Simulation summary

* Cu₄Sr₂Ge₃Sb (space group P4̄m2, #115): DFT (r2SCAN) magnitude of CQ(Sb) 236 MHz, position of the highest-frequency peak in the antimony NQR spectrum 70.8 MHz
* PbPdYb (space group P6̄2m, #189): DFT (r2SCAN) CIE L* 80, a* (CIELAB colour) -2, CIE b* 6, CIELAB chroma C* 6
* Rh₂Zr₆N (space group C2/m, #12): DFT (r2SCAN) width of the energy range where the principal components of Re ε differ in sign 0.00 eV, mean imaginary dielectric constant ε₂ due to interband transitions at wavelengths of 800 to 2500 nm 41
* BaAgSi (space group Immm): DFT (r2SCAN) main component Vzz of the EFG tensor at Si 1.21 ×10²¹ V/m², EFG asymmetry (Si) 0.41
* Ni₃Sr₃Si₇ (space group Amm2, #38): DFT (r2SCAN) average Bader charge of Sr 1.33 e, average Bader charge of Ni -0.70 e, average Bader charge of Si -0.27 e
* La₆Sb₂AsTe₃ (space group C2/m, #12): r2SCAN+rVV10 (remark: metallic, and in good metals electrons carry most of the heat) Pugh's ratio B/G 1.84, longitudinal sound velocity 4.05 km s⁻¹, transverse sound velocity 2.28 km s⁻¹, average sound speed v_avg 2.53 km s⁻¹, Debye temperature (ΘD) 234 K, minimum lattice thermal conductivity 0.46 W m-1 K-1
* Zn₈Co (space group I4/mmm, #139): DFT (r2SCAN) electron occupation of the 3d subshell per cobalt atom 8.1, occupied Co 3d band center relative to the Fermi level -1.98 eV, electron occupation of the 3d subshell per zinc atom 10, occupied Zn 3d band center relative to the Fermi level -8.06 eV
* Pd8Te (space group I4/mmm): DFT (r2SCAN) electron occupation of the 4d subshell per palladium atom 9.3, occupied Pd 4d band center relative to the Fermi level -2.51 eV, electron occupation of the 5s subshell per tellurium atom 1.7, occupied Te 5s band center relative to the Fermi level -12.46 eV, electron occupation of the 5p subshell per tellurium atom 3.7, occupied Te 5p band center relative to the Fermi level -5.58 eV
* C₈H₂Ni₂O₆ (space group R3̄, #148): r2SCAN+rVV10 electron density-of-states effective mass 16 mₑ, effective DOS Nc (T = 300 K) 1.6e+21 per cm³, energy offset of the next same-spin conduction band 0.00 eV, effective mass of a hole (m*h) 39 mₑ, hole DOS effective mass 11 mₑ, effective density of states for holes at room temperature 8.7e+20 per cm³
* Zr3CoRh2 (space group Cmmm): DFT (r2SCAN) NN Zr–Co separation 2.77 Å, NN Zr–Rh separation 2.81 Å
* Ba2CuMgCr2F14 (space group C2/c): r2SCAN+U formation energy per atom -3.37 eV/atom
* PtCs₄H₆ (space group Im3̄m, #229): r2SCAN+rVV10 reflectivity for light of wavelength 450 nm 4 %, reflectivity for light of wavelength 550 nm 1 %, reflectivity for light of wavelength 633 nm 18 %, reflectivity for light of wavelength 650 nm 20 %
* Al₃Au₅La₂ (space group Ibam, #72): DFT (r2SCAN) average atomic basin volume of lanthanum from Bader analysis 22.1 Å^3, average atomic basin volume of gold from Bader analysis 28.3 Å^3, average atomic basin volume of aluminum from Bader analysis 8.7 Å^3
* Na2CaBiH (space group P4/mmm): r2SCAN shifted to the HSE06 gap refractive index n (λ → ∞) 2.81, high-frequency dielectric constant 7.92, refractive index at a wavelength of 589 nm 3.65, long-wavelength birefringence 0.293, double refraction for 589 nm light 0.846, lowest photon energy with direct absorption coefficient α_dir ≥ 1 μm⁻¹ 1.99 eV
* Ba2GaSbAs (space group P21/m): r2SCAN+rVV10 interband ε2 at 3 eV 9.6, interband ε2 at 5 eV 7.3
* Ga₅Ni₃Ba₂ (space group Ibam, #72): DFT (r2SCAN) Ba 5d partial density of states at the Fermi level per eV per Ba atom 0.48, Ni 3d partial density of states at the Fermi level per eV per Ni atom 0.60, Ga 4s partial density of states at the Fermi level per eV per Ga atom 0.049, Ga 4p partial density of states at the Fermi level per eV per Ga atom 0.43